Ni2Se3 in R-3c, (0001) surface, 7.8 Å film by HSE -> computed band gap E_g 0.00 eV
Mg2C3 in C2/m, (010) surface, 14.0 Å film by HSE -> computed minimum vertical band gap 2.633 eV